{"compound": "ZnTiB2O6", "space_group": "C2/c", "method": "r²SCAN", "weight gain in the first step of silicon uptake [%]": 6.1}
{"compound": "Ti₃Ac₂O₉", "space_group": "P4/mmm, #123", "method": "r²SCAN", "weight gain in the first step of silicon uptake [%]": 2.7}